Computed values

r2SCAN+rVV10 run on silver (111) surface, bare before adsorption, with 10.4 × 10¹⁴ Cl atoms/cm² adsorbed, A = 0.86 nm² per surface cell (remark: a rebuilt layer, which a real surface needn't reach; from a provisional projection) finished: mean ICOHP of the intact back bonds to Ag before the modification (lifted surface Ag bonded to 4 Cl of the added atoms) = -0.67 eV, mean ICOHP of the intact back bonds to Ag after the modification (lifted surface Ag bonded to 4 Cl of the added atoms) = -0.21 eV